compound  system  theory  remark  result
hydroxylated monoclinic HfO2(-111) with 2.3 terminal and 2.3 bridging OH/nm²  reaction O-H* + ZrCp(NMe2)3 → O-Zr(C5H5)(NMe2)2* + HNMe2 (first ligand exchange), periodic surface cell, 1.31 nm²  ωB97M-V//r2SCAN+rVV10  r2SCAN+rVV10 missed its lab check on barriers; no saddle was found; the barrier from the intact adsorbed state is unknown; the path ends above the lowest product, and the step's own rise may be far lower  energetic span δE, max(E_j − E_i) with state j after state i, desorption included 0.93 eV
fluorinated α-Al2O3(0001) with 15.3 F/nm²  ligand transfer F* + Al(C2H5)3 → C2H5* + AlF(C2H5)2, which hands C2H5 to a top Al atom (originally bonded to 3 O and 3 F), 1.37 nm^2 surface supercell  ωB97M-V//r2SCAN+rVV10  r2SCAN+rVV10 missed its lab check on barriers; a surface atom is also pulled from its site; the product has a lower form  highest overall barrier between any state and a later state, with the desorption step counted 2.64 eV
inward diffusion of H at the Si-terminated Mo3Si(110) surface  the most weakly bound atom of an adsorbed layer of 10.3 H atoms/nm² (7 per cell), with the others left on the surface, from its most stable site up to 2.15 Å deep to that 2.15 to 4.3 Å deep  BEEF-vdW on rescaled rev-vdW-DF2 geometries  not checked against measurements  overall energy barrier without zero-point correction 0.77 eV
(110)-oriented ZnF2 surface  ligand transfer F* + SnCl4 → Cl* + SnFCl3, which hands Cl to a top Zn atom (originally bonded to 5 F), 1.65 nm^2 surface supercell  HSE06-D3(BJ)//r2SCAN+rVV10  r2SCAN+rVV10 missed its lab check on barriers; a higher saddle may lie on the way; the product has a lower form  highest overall barrier between any state and a later state, with the desorption step counted 2.14 eV
Ge(111) whose top-layer Ge atoms each carry one H  etch step (*Ge)SiCl3 + Cl(g) → *Ge• + SiCl4(g) (Cl• breaking the last Si-Ge back bond, from the Si side), 1.25 nm^2 surface supercell  rev-vdW-DF2//r2SCAN+rVV10  r2SCAN+rVV10 missed its lab check on barriers; its electronic state is in doubt; no saddle was found; semilocal DFT tends to lower or remove radicals' barriers  highest overall barrier between any state and a later state, with the desorption step counted 0.26 eV
GaN(0001):F (3 F per 4 top Ga)  ligand transfer F* + Si(CH3)4 → CH3* + SiF(CH3)3, which hands CH3 to a top Ga atom (originally bonded to 3 N and 3 F), 1.40 nm^2 surface supercell  r2SCAN+rVV10  this method missed its lab check on barriers; a higher saddle may lie on the way; a more strongly bound state lies off this path; other bonds change too; the polar slab has an unscreened field  highest overall barrier between any state and a later state, with the desorption step counted 0.94 eV
migration of the N atom deeper into Al3Ti at its Al-terminated (110) surface  1.4 N/nm², most stable site at depth ≤ 2.15 Å → most stable site at 2.15–5 Å depth  r2SCAN+rVV10 on rescaled rev-vdW-DF2 geometries  not checked against measurements  overall energy barrier without zero-point correction 1.68 eV
outward diffusion of Cl at the Al-terminated γ-TiAl(110) surface  indices of the four-atom cell, 1.5 Cl atoms/nm², from its most stable site up to 2.15 Å deep to that on the surface  rev-vdW-DF2  not checked against measurements; metastable, as a structure with a displaced host atom lies lower; the saddle leads to a state with a displaced host atom  overall energy barrier without zero-point correction 0.19 eV; ZPE correction to E_a -0.03 eV; pre-exponential factor k_0 of the rate coefficient at 300 °C 1e+13 s⁻¹
NH2/NH-terminated β-Si3N4(0001) (6.0 and 6.0 nm⁻², respectively)  reaction Ta-N-H* + AlCl3 → Ta-N-AlCl2* + HCl (next cycle's ligand exchange; following N-H* + TaCl5 → N-TaCl4* + HCl and then N-TaCl4* + NH3 → N-TaCl3(NH2)* + HCl and then N-TaCl3(NH2)* + NH3 → N-TaCl2(NH2)2* + HCl and then N-TaCl2(NH2)2* + NH3 → N-TaCl(NH2)3* + HCl and then N-TaCl(NH2)3* + NH3 → N-Ta(NH2)4* + HCl; the grafted Ta is bonded to one NH of the surface), slab area 1.50 nm² per cell  r2SCAN+rVV10  this method missed its lab check on barriers; a higher saddle may lie on the way; a lower path may exist; the path ends above the lowest product, and the step's own rise may be far lower  overall barrier height including desorption, max(E_j − E_i) over all states i and later states j 2.23 eV
inward diffusion of F at the Mo(111) surface  the most weakly bound atom of an adsorbed layer of 5.8 F atoms/nm² (3 per cell), with the others left on the surface, from its most stable site up to 2.15 Å deep to that 2.15 to 4.3 Å deep  rev-vdW-DF2  not checked against measurements  overall energy barrier without zero-point correction 0.39 eV; ZPE correction to E_a 0 eV; pre-exponential factor k_0 of the rate coefficient at 300 °C 3.5e+12 s⁻¹
bare Ta(110)  reaction F* + BF2* → BF3 (ligand's removal by a reducing agent's fragment; following BF3 → BF2* + F*; the grafted B is bonded to three Ta of the surface), 1.23 nm² cell  r2SCAN+rVV10  not checked against measurements; a higher saddle may lie on the way  energetic span δE, max(E_j − E_i) with state j after state i, desorption included 1.80 eV
H diffusion into the stepped Rh(211) surface  H areal density 1.4 nm⁻², initial state: most stable surface site, final state: most stable subsurface site no deeper than 2.15 Å  rev-vdW-DF2  this method missed its lab check  overall energy barrier without zero-point correction 0.89 eV; ZPE correction to E_a 0.02 eV; pre-exponential factor k_0 of the rate coefficient at 300 °C 5.6e+12 s⁻¹
GaF3(01-12) slab at its fivefold-coordinated site  ligand transfer F* + SOCl2 → Cl* + SOFCl, which hands Cl to a top Ga atom (originally bonded to 5 F), 2.01 nm^2 surface supercell  ωB97M-V//r2SCAN+rVV10  r2SCAN+rVV10 missed its lab check on barriers; a more strongly bound state lies off this path; the barrier may be largely the molecule's release from another site; the ligand ends on another atom  highest overall barrier between any state and a later state, with the desorption step counted 1.07 eV
oxygen ingress at the Co/Si-terminated (110) face of CoSi2  9.9 oxygen adatoms per square nanometer (8 per cell), all left on the surface but the most weakly bound, which moves from its best buried site no deeper than 2.15 Å to its best site 2.15 to 4.3 Å deep  r2SCAN+rVV10 on rescaled rev-vdW-DF2 geometries  not checked against measurements; metastable, as a structure with a displaced host atom lies lower  overall energy barrier without zero-point correction 2.29 eV
α-AlF3(11-20)  ligand transfer F* + TiCl4 → Cl* + TiFCl3, which hands Cl to a top Al atom (originally bonded to 5 F), 1.39 nm² cell  ωB97M-V//r2SCAN+rVV10  r2SCAN+rVV10 missed its lab check on barriers; a higher saddle may lie on the way; a lower path may exist; a more strongly bound state lies off this path  highest overall barrier between any state and a later state, with the desorption step counted 1.64 eV
(0001)-oriented LaF3 surface  ligand transfer F* + AlCl(CH3)2 → CH3* + AlFCl(CH3), which hands CH3 to a top La atom (originally bonded to 9 F; already with 1 CH3 in place of as many F), 1.33 nm^2 surface supercell  RPBE//r2SCAN+rVV10  r2SCAN+rVV10 missed its lab check on barriers; a higher saddle may lie on the way; a lower path may exist; the ligand ends on another atom  highest overall barrier between any state and a later state, with the desorption step counted 2.14 eV